Computed values

Within hybrid DFT (HSE06), Mn on Ga's site next to interstitial H in wurtzite GaN (P63mc) (net spin 4 μB at charge +1 and 5 μB at charge 0) (remark: such energies were too low in their lab check) is found to have a vertical emission energy for radiative capture of an electron by the defect in charge state +1 of 1.35 eV, a vertical defect-to-conduction-band transition energy, initial charge 0 of 2.80 eV, a classical (Franck-Condon) emission energy for radiative hole capture at charge 0 of 0.41 eV and a vertical photoionization energy for hole emission from charge state +1 of 1.86 eV. The recoil ejection of F from the surface of clean W(110) surface after addition of 21.2 F/nm² (single trajectory, topmost F bonded to 1 surface W atom and given 6.779 eV of kinetic energy along the outward normal, 0.85 nm² supercell, T = 0 K) was studied in r²SCAN molecular dynamics, where its F kinetic energy perpendicular to the surface at 6.86 fs equals 4.81 eV, its F kinetic energy perpendicular to the surface at 15.55 fs equals 2.73 eV, its F kinetic energy perpendicular to the surface at 27.18 fs equals 1.53 eV, its F kinetic energy perpendicular to the surface at 39.39 fs equals 1.09 eV and its F kinetic energy perpendicular to the surface at 56.79 fs equals 0.79 eV. Within r²SCAN+rVV10, the reaction SnH2* → Sn* + H2(g) (elimination from an adsorbed fragment; the group's H leaves with one of its own H atoms) bridging neighbouring atoms of two dimers in one row (Ge and Ge) on otherwise H-covered Ge(001)-2×1 (2.56 nm² cell) is found to have a TS distance between the two H atoms that become bonded of 1.38 Å, a transition-state interatomic distance of the Sn–H bond broken in the reaction, smaller of two values of 1.78 Å, a R(Sn-H) in the transition-state geometry, longer of the two bonds broken of 1.91 Å and a lower bound on ν_imag at the transition state of 1251 1/cm. Within harmonic transition-state theory on rev-vdW-DF2, the elementary step Co(CH₂CHCH₂)(CO)₃* → Co(CH₂CHCH)(CO)₃* + H* on the Si-terminated (111) surface of CoSi₂ at a preadsorbed Si coverage of 16.1 nm⁻² (slab area 1.49 × 10⁻¹⁴ cm² per cell) (remark: this method missed its lab check on clean surfaces' barriers; the barrier may be too low, as DFT didn't follow the whole path; may be too fast, as any rise to the separated fragments isn't counted) is found to have a log10 k_fwd (s⁻¹) at 200 °C of 7.6, a log10 k_fwd (s⁻¹) at 300 °C of 8.6, a log10 k_fwd (s⁻¹) at 400 °C of 9.2 and a common logarithm of the reaction probability per molecule striking the surface from the gas at 300 °C of -1.7. Within hybrid DFT (HSE06), C on O's site next to Y on Al's site in alpha-Al2O3 (R-3c) (charge +1, spin 1/2, about C1 symmetry, nucleus: Y with 6 O at 2.06 to 3.06 Å and 1 C at 2.49 Å, part of the defect, 2.49 Å from the atom with the most spin) (remark: a lower, rearranged state exists; the isotropic part lacks core polarization) is found to have an isotropic hyperfine constant a of yttrium-89 of -23.0 MHz and an anisotropic ⁸⁹Y hyperfine parameter b (A∥ = a + 2b) of -4.64 MHz. Within r²SCAN+rVV10, the reaction Ga* + 3 F* + 3 SiBr4(g) → Ga vacancy + GaBr3(g) + 3 SiFBr3(g) at a top Ga atom (originally bonded to 5 F) on GaF₃(01-12) slab at its fivefold-coordinated site (periodic surface cell, 2.01 nm² in area) (remark: this method missed its lab check on which materials etch) is found to have a total reaction energy per atom removed of 1.55 eV. Within DFT (LDA), rutile TiO2 with 1 Sc for Ti and 1 P for Ti in 16 formula units (lowest arrangement found, stress-free, space group Fmmm, the ideal rutile cell's axes a ≤ b, single domain at 0 K and fixed strain) (remark: the same calculation in r2SCAN+rVV10 missed its lab check; a very soft mode makes the permittivity uncertain along one axis; functionals disagree on whether it's polar; undoped rutile TiO2 comes out much too soft) is found to have a static relative permittivity ε_r (lowest principal value) of 107, an intermediate principal static relative permittivity of 357 and a static relative permittivity ε_r (maximum principal value) of 410. The band of the rock of NH2 bonded to Si (5 modes per cell) at the reacting site before the step Ru(dmbd)(CO)3 → Ru(dmbd)(CO)2* + CO (dmbd = 2,3-dimethylbutadiene) on β-Si3N4(0001) with 6.0 NH2 and 6.0 NH per nm² (1.5 nm² cell) was studied in r²SCAN+rVV10 (remark: not checked against measurements), where its IR intensity per cell with the field normal to the surface equals 9.2 km/mol. the third transition state in the aqueous cleavage of the Nb-N bond of NbO(OH)2-NHNbO(OH)2 (a cluster model of the oxidised surface of a nitride of Nb) by H3PO4 (3 further explicit waters, etchant at 1 mol/L, a path on which the metal first binds the new group; at this point: Nb-N breaks) was studied in ωB97M-V/SMD//B3LYP-D4, where its Wiberg index of the scissile Nb–N bond to the leaving group equals 0.08, its intrinsic atomic orbital (IAO) charge on the Nb center equals 1.84 e and its IAO charge on the leaving N equals -0.91 e. Within r²SCAN+rVV10 on rev-vdW-DF2 geometries, an ordered monolayer of the phosphonic acid C12H11O3P (R-PO(OH)2 → RPO3H* + ½ H2, R = biphenyl-4-yl) on Cu(100) (clean surface) (coverage 3.94 molecules nm⁻², 2 per surface cell) (remark: this kind of calculation missed its lab check; such changes were mostly too negative) is found to have a ΔWF upon coating of -1.41 eV. An O atom (neighbours In at 2.13 Å (which has 6 O), In at 2.14 Å (5 O), In at 2.16 Å (6 O)) in amorphous In-Ga-O with In:Ga = 1:1 (defect-free quenched configuration #5) was studied in DFT (r2SCAN) (remark: not checked against measurements; a learned potential made the glass), where its initial-state O 1s core-level shift (CLS) from the mean O binding energy in the defect-free film equals -0.35 eV. Within DD-r²SCAN + one-dimensional multiphonon theory with HSE06 coupling, Au on Si's site next to interstitial C in diamond cubic Si (Fd-3m) (net spin 0 μB at charge -1 and 1 μB at charge -2) (remark: the same atoms are lower as another defect; the spin is unsure; may be a broken-symmetry spin state; such values missed their lab check badly, and real capture can be far faster) is found to have an electron trapping cross-section at room temperature, direct multiphonon mechanism, trap charge -1 before capture of 4.1e-17 cm². A defect pair of an Al-on-La substitution and a Zr-on-La substitution (AlLa–ZrLa) in A-type lanthanum(III) oxide (charge +1, atom: Al with 4 O at 1.77 to 1.81 Å, part of the defect) was studied in r²SCAN ΔSCF (remark: such values missed their lab check, which had only other elements), where its Al 2p core-level binding energy shift relative to substitutional Al on the La site in charge state 0 equals 0.02 eV, its initial-state Al 2p binding-energy shift with respect to the Al_La defect with charge 0 equals 0.01 eV and its final-state screening term in ΔE_B(Al 2p) relative to Al_La(q = 0) equals 0.01 eV. Within HSE06 on r²SCAN+rVV10 geometries, parallel-stacked bilayer GaS in the AbbA BccB configuration (at 4 GPa vertical pressure, sites listed from the bottom up, capitals for anions) (remark: not checked against measurements) is found to have a calculated VBM–CBM gap of 2.55 eV. Within rev-vdW-DF2//r²SCAN+rVV10, the reaction Sn* + DME(g) → Sn(DME)* (DME = 1,2-dimethoxyethane) at a top Sn atom (originally bonded to 6 F) on (001) facet of SnF₄ (periodic surface cell, 1.65 nm² in area) (remark: not checked against measurements) is found to have a reaction energy of the ligand uptake step of -1.31 eV. Within PBEsol on HSE06 geometries, a defect pair of a N-on-O substitution and Li at an interstitial site (N_O–Liᵢ) in beta-gallia (charge +1, spin 1/2, on the O site with 3 Ga at a mean 1.87 Å, about C1 symmetry, nucleus: N with 3 Ga at 1.89 to 1.95 Å, part of the defect and with the most spin) is found to have an isotropic ¹⁴N hfcc of 26.2 MHz, a ¹⁴N dipolar HFCC A_dip (A∥ = A_iso + 2A_dip) of 37.5 MHz, a ¹⁴N nuclear quadrupole coupling constant of 3.51 MHz and a ∫(ρ↑ − ρ↓) dV over the atom's Voronoi cell of 0.803 electrons. An O atom (bonded to 1 In, 1 Ga and 1 Zn; 2.89 Å from the defect) at an O vacancy (charge 0; the missing O was bonded to 2 Ga and 1 Zn; nearest metals Zn at 1.3 Å, Ga at 1.5 Å, Ga at 2.9 Å, Ga at 3.2 Å and Ga at 3.3 Å) in amorphous In-Ga-Zn oxide (In:Ga:Zn = 1:4:1) was studied in LAK on r²SCAN geometries (remark: such values missed their lab check; a learned potential made the glass), where its ¹⁷O C_Q equals 4.65 MHz. Ni migration by the vacancy mechanism in Nb4N3 (I4/mmm) (on Nb's site, paired with a vacancy of Nb) was studied in RPBE on r²SCAN geometries (remark: the same calculation in r2SCAN missed its lab check; a lower path may be missing), where its E_a for diffusion at constant c_v equals 2.73 eV. Within hybrid DFT (HSE06), a defect pair of a Ba-on-Hf substitution and a Nb-on-Hf substitution (BaHf–NbHf) in baddeleyite-type hafnium dioxide (lowest-energy configuration for each charge state) (remark: not checked against measurements) is found to have a trace of the relaxation volume tensor for q = -2, E_F at the VBM of 17.2 Å³ and a trace of the relaxation volume tensor for q = -2, E_F at the CBM of 17.1 Å³. the Se-substituted N dangling bond (two Al and one Ga back-bond) near the interface of Si₃N₄ grown on the polar faces of Al₀.₂₅Ga₀.₇₅N (N-face Al₀.₂₅Ga₀.₇₅N(000-1)/Si₃N₄, interface no. 2, 1.0 Å on the Al₀.₂₅Ga₀.₇₅N side) was studied in HISS (remark: one site in one model; shallow levels aren't counted; the carrier is trapped on other atoms nearby; its depth differs with its charge), where its thermodynamically stable charge state for E_F at the Al₀.₂₅Ga₀.₇₅N valence band maximum equals 2 e and its stable defect charge state at E_F = E_C of Al₀.₂₅Ga₀.₇₅N equals 0.00 e. an isolated Cu adatom on Al(111) whose top layer contains Zn at a fraction of 1/4 was studied in transition-state theory on r²SCAN+rVV10 (remark: not checked against measurements; the added element's arrangement is assumed), where its hop frequency per pathway in the easiest direction at 25 °C equals 3.9e+09 s⁻¹, its hop frequency per pathway in the easiest direction at 100 °C equals 1.5e+10 s⁻¹ and its hop frequency per pathway in the easiest direction at 250 °C equals 6.8e+10 s⁻¹. Within DFT (r2SCAN), ruthenium metal (#225) (stretched along [111] with all other stress components relaxed to a constant 8 GPa hydrostatic pressure, stress and strain in excess of their hydrostatic values) is found to have a relative change in volume ΔV/V_0 under 1% tensile strain of 0.6 % and a relative change in volume ΔV/V_0 under 2.5% tensile strain of 1.6 %. the fragmentation of surface-bound AlH(CH₃)₂ into surface-bound AlH(CH₃) and CH₃ on IrAl(110) with Al/Ir termination and a pre-existing Ir adlayer of 15.6 atoms nm⁻² (slab area 1.02 × 10⁻¹⁴ cm² per cell) was studied in r²SCAN+rVV10//rev-vdW-DF2 (remark: this method puts whole depositions too far uphill; a bond is so stretched that an adsorbate may be little more than its pieces; a pose with a barely broken bond is lower; an adsorbed state may be short-lived; it may split as it lands), where its reaction energy with each species adsorbed separately equals -0.68 eV. the reaction CH₃CH₂OH* → CH₃CHOH* + H* on Mo(110) with 1.1 toluene per nm² preadsorbed (slab area 1.75 × 10⁻¹⁴ cm² per cell) was studied in r²SCAN+rVV10//rev-vdW-DF2 (remark: the same calculation in rev-vdW-DF2 missed its lab check on clean surfaces' barriers; any barrier to entering the layer is left out), where its E_a,app (from the gas-phase reactant) equals -0.25 eV.